With SevenNet-l3i5+D3(BJ) (machine-learned potential), we obtain for NiAs-type baria (-2.4% [1-100] uniaxial strain, lateral dimensions fixed) a strain-induced change in total energy of 4.475 meV per atom and a longitudinal stress in uniaxial tension (+) or compression (−) of -2.886 GPa.

Calculations on As2OSe2 (space group P4/nmm) with PBE+D3(BJ) yield an average volume per atom of 18 Å3/atom.

Calculations on calcite-type indium(III) borate (space group #167) with HSE06@PBE yield a theoretical direct gap Eg,dir of 5.121 eV.

With LDA, we obtain for tetragonal ordered W0.5Mo0.5O3 (space group #99) (remark: without LO-TO splitting) a top zone-centre optical mode of 1040 1/cm.